Computed values

| crystal | symmetry | system | theory | remark | result |
|---|---|---|---|---|---|
| MgZn2Te3 | I-4m2 | neutral fluorine at an interstitial site (F_i), 30-atom supercell, elemental reference states | r2SCAN+D3(BJ)-ATM | - | formation enthalpy -2.91 eV |
| Sc4GeAsTe2 | P2/m | substitutional antimony impurity at the arsenic site (Sb_As), site fraction 1/4 | r2SCAN+SOC | - | density of states N(E) averaged over approximately EF ± 0.4 eV 0.346 states/eV per atom |
| Mn4ZnGaC2 | P-6m2 | (11-20) surface, 7.1 Å film | HSE06 hybrid DFT | - | density of states N(E) averaged over approximately EF ± 0.2 eV 0.285 states/eV per atom; spin polarisation of the electronic states near the Fermi level 2.06 %; maximum local spin moment 3.239 μ_B |
| K2BaCd2Te4 | P-1 | substitutional antimony impurity at the cadmium site (Sb_Cd), site fraction 1/6 | r2SCAN meta-GGA | - | length of lattice vector a 4.816 Å; cell parameter along the b axis 8.710 Å; cell parameter along the c axis 9.307 Å; average bond length at the dopant site (4 nearest neighbors) 3.149 Å; relative change in volume per atom 0.390 % |
| MgInBr3 | Pnma | (010) face, 5.9-Å-thick slab | SOGGA | - | CBM depth below vacuum 2.86 eV |
| Mg4RhAu2Ag | R-3m | (11-20) face, 9.1-Å-thick slab | optPBE-vdW | - | workfunction 4.21 eV |
| In2GaTe3 | I4/mmm | (110) face, 12.1-Å-thick slab | DFT (PBEsol) | doubtful | density of states N(E) averaged over approximately EF ± 0.2 eV 0.396 states/eV per atom |
| NbAu2 | P6/mmm | - | DFT-LDA | - | density of states N(E) averaged over approximately EF ± 0.4 eV 0.379 states/eV per atom |